Computed values

| Crystal | Symmetry | System | Method | Remark | Result | experimental value |
|---|---|---|---|---|---|---|
| VFe | Pm-3m | - | DFT (PBE) | - | lattice constant a 2.879 Å; ρ_calc 7.432 g cm⁻³; average distance from each atom to its closest neighbor 2.493 Å; shortest nearest-neighbor distance 2.493 Å | a = 2.91 Å (CsCl type) |
| B3P2Sb | P3m1 | neutral native antimony interstitial, 24-atom cell, from the pure elements | PET-OMat-S (machine-learned potential) | - | formation enthalpy 7.29 eV | - |
| cobalt nickel silicide (CoNiSi4) | R-3m | (11-20) surface plane, 5.7 Å film | DFT (PBEsol) | - | DOS within ~0.2 eV of EF 0.584 states/eV per atom | - |
| Ge2SbV | R3m | - | PET-OMAD-S (machine-learned potential) | - | minimum optical phonon frequency ω_min at the Γ point (imaginary modes negative) 87.86 cm⁻¹ | - |
| hcp Au | P63/mmc | neutral C interstitial, 36-atom cell | DFT (PBE) | doubtful | DOS within ~0.4 eV of EF 0.276 states/eV per atom | - |
| silver bifluoride | R-3m | - | DFT (PBE) | - | formation energy from the elements -1.30 eV per atom | - |
| Pt-Cu-Al compound Pt2CuAl6 | P-3m1 | - | MS2 | doubtful: it includes the strain energy of another functional's geometry | formation energy from the elements -0.61 eV per atom | - |
| hafnium zirconium titanium nitride (HfZrTiN3) | P3m1 | oxygen incorporated on the nitrogen sublattice (next to 3 Hf and 3 Ti), 1 in 12 | DFT (PBEsol) | - | lattice constant a 3.141 Å; c-axis lattice parameter 7.641 Å; average bond length at the dopant site (6 nearest neighbors) 2.273 Å; relative variation of the volume per atom 0.264 % | - |
| BiSbSeTe2 | R3m | two-dimensional crystal, 1 layer | r²SCAN+D3(BJ) | - | calculated band gap 1.10 eV | - |
| titanium tungsten carbide (Ti3W3C5) | Cm | neutral titanium vacancy defect (site 1 of 2), 33-atom cell | DFT (PBEsol) | - | average outward relaxation of the first-neighbor shell around the defect 0.003 Å; largest displacement magnitude among host-lattice atoms 0.070 Å | - |
| ordered Sn0.2Si0.8C | I-4m2 | neutral carbon vacancy defect (site 1 of 3), 50-atom cell, from the pure elements | PET-OMat-S (machine-learned potential) | - | formation enthalpy 3.51 eV | - |
| ordered WGe0.75Si1.25 | Pm | neutral silicon-on-tungsten antisite defect (site 1 of 4), 24-atom cell, from the pure elements | SevenNet-0 (machine-learned potential) | - | formation enthalpy 1.85 eV | - |
| ordered Hf0.5Ti0.5N(010) | Pmmn | 6.6 Å film | rev-vdW-DF2 | - | DOS within ~0.2 eV of EF 0.371 states/eV per atom | - |
| titanium molybdenum carbide (TiMoC2) | R-3m | neutral titanium-on-molybdenum antisite defect, 28-atom cell | r2SCAN meta-GGA | - | average outward relaxation of the first-neighbor shell around the defect -0.018 Å; largest displacement magnitude among host-lattice atoms 0.021 Å | - |
| ordered Ge0.25Sn0.5Si0.25O2 | Pmmm | - | DFT (PBE) | - | ρ_calc 6.035 g cm⁻³; average distance from each atom to its closest neighbor 1.902 Å; lattice constant a 3.035 Å; lattice constant b 6.424 Å; c-axis lattice parameter 6.579 Å; mean Si–neighbor distance (6 nearest neighbors) 1.874 Å | - |
| Cu-Ag-In-Sn compound CuAgInSn | P3m1 | (11-20) surface plane, 4.3 Å film | DFT (PBEsol) | - | surface energy 0.82 J/m2 | - |